First-principles data

| Formula | Space group | Functional | Calculated band gap [eV] |
|---|---|---|---|
| Li2Mg2NiPtSn2 | P-4m2 | HSE06 | 0.00 |